Computed values

Within GGA-PBEsol, NaLaScNbO₆ (space group C2/m) (uniaxially strained by +3% along [100]) (remark: doubtful) is found to have an electron band mass of 0.84 m0.
ScGaN₂ (space group R3̄m) (cell parameters taken from ScInN₂) was studied in GGA-PBE (remark: doubtful), where its electron band mass equals 0.56 m0.
cubic BaTiO3 (space group Pm-3m) (-2.4% biaxial strain in the (001) plane) was studied in DFT-LDA, where its electron band mass equals 0.52 m0. As measured, unstrained BaTiO3 (P4mm) has an electron mass of 6.5 m_e.
Within DFT-LDA, Zn2SiGeAs4 (space group Pc) is found to have an electron band mass of 0.25 m0.
In₂YAlN₄ (space group I4̄) was studied in r²SCAN, where its electron band mass equals 0.27 m0.
Within rev-vdW-DF2, SiO₂ (space group Fd3̄m) (external pressure of 1.5 GPa) is found to have an electron band mass of 1.26 m0. Measurements on SiO2 (amorphous) find an electron mass of 0.5 m_e (film, tunnelling effective mass, thermally grown thin oxide, Fowler-Nordheim tunnelling).
Within rev-vdW-DF2, MoW₃S₆Se₂ (space group Cm) (uniaxially strained by -1.6% along [001]) (remark: doubtful) is found to have an electron band mass of 0.51 m0.
Within GGA-PBE, B₆Sb (space group R3̄m) is found to have an electron band mass of 0.22 m0.
SnSi11 (space group Cm) (-1.5% uniaxial strain along [001]) was studied in GFN1-xTB (tight binding), where its electron band mass equals 0.40 m0.
Within r2SCAN+rVV10, Li₂Nb₄O₁₁ (space group C2/m) (remark: doubtful) is found to have an electron band mass of 1.37 m0.
HfSiC2 (space group P63mc) was studied in PBE+SOC, where its electron band mass equals 0.55 m0.
Within GGA-PBE, a 2D slab of GaTe (+6% in-plane uniaxial strain perpendicular to the shortest lattice vector) is found to have an electron band mass of 0.11 m0.
thortveitite-type In₂Si₂O₇ (+2% biaxial strain in (001), no Poisson relaxation) was studied in GGA-PBEsol, where its electron band mass equals 0.34 m0.
Within PBE+D3(BJ), InBPAs (space group R3m) (remark: doubtful: the gap is so narrow that the bands may be inverted) is found to have an electron band mass of 0.06 m0.
Bi2Ti2O7 (space group Fd-3m) was studied in DFT-LDA, where its electron band mass equals 0.87 m0.
In₅P₄As (space group R3m) was studied in LAK, where its electron band mass equals 0.08 m0.
ScInO₃ (space group R32) was studied in r2SCAN+rVV10, where its electron band mass equals 0.36 m0.
NaBaLaTeO₆ (space group F4̄3m) was studied in r²SCAN (remark: doubtful), where its electron band mass equals 6.04 m0.
HfSnS4 (space group P-3m1) (at 1 GPa) was studied in DFT-LDA, where its electron band mass equals 0.41 m0.
wurtzite AlN (space group P6₃mc) (uniaxially strained by +3% along [112̄0]) was studied in revPBE+D3(BJ), where its electron band mass equals 0.35 m0.
Within GGA-PBEsol, LaScB₂O₆ (space group R3̄) (uniaxially strained by +1.5% along [112̄0]) (remark: doubtful) is found to have an electron band mass of 2.66 m0.
Within PW91, NaMnO2 (space group P-1) is found to have an electron band mass of 1.71 m0.
Within GGA-PBEsol, Cd₄HfSnO₈ (space group P2/m) (biaxially strained by +0.5% in the (010) plane) is found to have an electron band mass of 0.16 m0.
GeSiS2Se2 (space group C2) (C2 order with 50% unlike pairs) was studied in optB88-vdW, where its electron band mass equals 0.50 m0.